DFT results

Au on Nb's site at the 1/2⟨111⟩ screw dislocation in Nb in Im$\bar{3}$m, cubic (b = 1/2⟨111⟩, line direction ⟨111⟩, defect spacing of 8.5 Å along the line) was studied in DFT-PBEsol, where its distance from Au to its nearest atom (at the core) equals 2.81 Å, its Löwdin charge of Au (at the core) equals 0.65 e, its distance of its best site from the core's centre equals 8.9 Å and its excess Voronoi volume of its best site in the clean core equals -0.6 %.